With optPBE-vdW, we obtain for neutral Vac$_{\mathrm{Ta}}$ in Ta$_{4}$CoAl (P4/mcc, tetragonal) (vs. pure elements, 24 atoms/cell) (remark: doubtful: it includes the strain energy of another functional's geometry) an energy of formation of 3.10 eV.
Calculations on a neutral Ge vacancy (next to 6 Pd, 2 Ti and 1 W) in Ti2WPd3Ge3 (Amm2) (36-atom cell, from the pure elements) with AM05 (remark: doubtful: it includes the strain energy of another functional's geometry) yield an energy of formation of 1.76 eV.